Computed values

Within r2SCAN0, ScO₂ (C2/m, #12) (+1.5% uniaxial strain along [100]) is found to have a calculated smallest direct gap of 6.530 eV.
Within hybrid DFT (HSE06), Pb5Au2O8 (I4/mmm) (on the lattice of Ba5Au2O8) is found to have a calculated smallest direct gap of 0.976 eV.
Zn₄MgSSe₄ (I4̄m2, #119) (-2% uniaxial strain along [001]) was studied in vdW-DF3-opt2, where its calculated smallest direct gap equals 1.444 eV.
Within optB88-vdW, Na₂TeI₆ (P3̄1m, #162) is found to have a calculated smallest direct gap of 1.540 eV.